{"formula": "YOF (yttrium oxyfluoride)", "sg": "P4/nmm", "xc": "DFT (PBEsol)", "orientationally averaged electronic relative permittivity εr,∞": 4.038, "directionally averaged long-wavelength refractive index": 2.009, "double refraction (ne − no)": -0.054, "experiment": "YOF (orthorhombic): refractive index 1.76 (at 589 nm)"}
{"formula": "CoNi3", "sg": "I4/mmm", "xc": "GAM", "theoretical Eg [eV]": 0.00}
{"formula": "O3PtSr", "sg": "Imma", "xc": "hybrid DFT (HSE06)", "theoretical smallest valence-to-conduction band gap at the same k-point [eV]": 1.401}
{"formula": "RbLi2PBr6", "sg": "R-3", "xc": "optB88-vdW", "formation enthalpy [eV atom⁻¹]": -1.56}